F at an interstitial site in amorphous Ga-Zn oxide (Ga:Zn = 5:1 at. ratio)
functional: HSE06 (relaxed in HSE06)
remark: a learned potential made the glass; not checked against measurements; a lower hop is often missed; one hop doesn't show how mobile it is
standard deviation over sites of the lowest single-hop barrier (charge -1, F moves to another place): 0.34 eV